DFT results

According to r2SCAN+rVV10, Ca6Sn13Te20 (space group P4/mmm) has a B_0 of 42 GPa.
According to DFT-r2SCAN, LaRuOsSi2 (space group I-4m2, No. 119) has a B_0 of 133 GPa.
At the DFT-r2SCAN level, Ti2CO (space group P4/nmm, No. 129) shows a B_0 of 233 GPa.
According to DFT-r2SCAN, B2 OsAl has a B_0 of 256 GPa.
At the DFT-PBEsol level, Ti4Pt2C2N (space group P-3m1, No. 164) shows a B_0 of 242 GPa.
According to DFT-r2SCAN, CsSc2Zr2N5 (space group P63/mmc, No. 194) has a B_0 of 156 GPa.
At the DFT-r2SCAN level, AcTcGe3 (space group Pm-3n) shows a B_0 of 99 GPa.
According to DFT-r2SCAN, TlNbO4 (space group P2/c, No. 13) has a B_0 of 150 GPa.